First-principles data

| Formula | Symmetry | Functional | Remark | Total magnetic moment per atom [μ_B/atom] |
|---|---|---|---|---|
| lutetium molybdate (Lu2Mo3O12) | Pbcn, no. 60 | HSE06 | - | 0.00 |
| Co4Mn3Sn | I4/mmm, no. 139 | r2SCAN | - | 1.64 |
| AlInS2Se | Cc, no. 9 | r2SCAN | - | 0.00 |
| H2Li3Pd | P4/mmm, no. 123 | r2SCAN | the magnetic order is undecided | 0.07 |